Within PBEsol, silver replacing aluminum (AgAl) (site 3 of 4) in NbMoCoAl9 (No. 149) (1 of 27 replaced) is found to have an electronic density of states near the Fermi level (within about 0.4 eV) of 0.697 states/eV per atom.